Simulation summary

Formula, Space group, System, Theory, Remark, Defect formation energy E^f for a mid-gap Fermi level [eV]
TmAgSe2, "P2_12_12_1, no. 19", "Tm vacancy, under the most favorable growth conditions for the defect", r2SCAN with HSE06 band edges, further charges may be stable, -0.31
SrCuScSe3, "P2_1/m, no. 11", "substitutional Mg on the Cu site, under the most favorable growth conditions for the defect", r2SCAN with HSE06 band edges, -, 0.94